First-principles data

gaseous RuO2Cl2, name: dichlorodioxoruthenium; binary-encounter-Bethe (BEB) theory on G0W0 levels//ωB97X-D3(BJ) (remark: not checked against measurements); peak total electron-impact ionisation cross-section: 14.0 Å²; electron energy at the ionization cross section maximum: 81 eV
gaseous SiMe(SiH3), name: methyl(silyl)silicon; binary-encounter-Bethe (BEB) theory on G0W0 levels//ωB97X-D3(BJ) (remark: this method missed its lab check); peak total electron-impact ionisation cross-section: 12.3 Å²
gaseous AlFBr2, name: dibromofluoroaluminium; binary-encounter-Bethe (BEB) theory on G0W0 levels//ωB97X-D3(BJ) (remark: this method missed its lab check); peak total electron-impact ionisation cross-section: 11.4 Å²
gaseous Ge(O)Me2, name: dimethyloxogermanium; binary-encounter-Bethe (BEB) theory on G0W0 levels//ωB97X-D3(BJ) (remark: this method missed its lab check); peak total electron-impact ionisation cross-section: 11.5 Å²
gaseous FeCl(CO), name: carbonylchloroiron; binary-encounter-Bethe (BEB) theory on G0W0 levels//ωB97X-D3(BJ) (remark: not checked against measurements); peak total electron-impact ionisation cross-section: 10.2 Å²; electron energy at the ionization cross section maximum: 89 eV
gaseous HfCl4(C2H4), name: tetrachloro(ethylene)hafnium; binary-encounter-Bethe (BEB) theory on G0W0 levels//ωB97X-D3(BJ) (remark: not checked against measurements); peak total electron-impact ionisation cross-section: 22.9 Å²; electron energy at the ionization cross section maximum: 70 eV
gaseous BH(OtBu), name: (tert-butoxo)hydridoboron; binary-encounter-Bethe (BEB) theory on G0W0 levels//ωB97X-D3(BJ) (remark: this method missed its lab check); peak total electron-impact ionisation cross-section: 15.3 Å²
gaseous Zr(NHtBu)(OMe)3, name: (tert-butylamido)trimethoxozirconium; binary-encounter-Bethe (BEB) theory on G0W0 levels//ωB97X-D3(BJ) (remark: not checked against measurements); peak total electron-impact ionisation cross-section: 34.4 Å²; electron energy at the ionization cross section maximum: 77 eV
gaseous AlCl2(dmae), name: dichloro(2-dimethylaminoethoxo)aluminium; binary-encounter-Bethe (BEB) theory on G0W0 levels//ωB97X-D3(BJ) (remark: this method missed its lab check); peak total electron-impact ionisation cross-section: 24.1 Å²
gaseous Ti(tBu)(OMe)3, name: (tert-butyl)trimethoxotitanium; binary-encounter-Bethe (BEB) theory on G0W0 levels//ωB97X-D3(BJ) (remark: not checked against measurements); peak total electron-impact ionisation cross-section: 31.2 Å²; electron energy at the ionization cross section maximum: 77 eV
gaseous Al(hfac), name: (hexafluoroacetylacetonato)aluminium; binary-encounter-Bethe (BEB) theory on G0W0 levels//ωB97X-D3(BJ) (remark: this method missed its lab check); peak total electron-impact ionisation cross-section: 20.5 Å²
gaseous AlCpCl2, name: dichloro(cyclopentadienyl)aluminium; binary-encounter-Bethe (BEB) theory on G0W0 levels//ωB97X-D3(BJ) (remark: this method missed its lab check); peak total electron-impact ionisation cross-section: 21.0 Å²
gaseous BHEt, name: ethylhydridoboron; binary-encounter-Bethe (BEB) theory on G0W0 levels//ωB97X-D3(BJ) (remark: this method missed its lab check); peak total electron-impact ionisation cross-section: 8.68 Å²
gaseous TeOF3, name: trifluorooxotellurium; binary-encounter-Bethe (BEB) theory on Hartree-Fock orbitals with an ωB97M-V threshold (remark: this method missed its lab check); peak total electron-impact ionisation cross-section: 7.17 Å²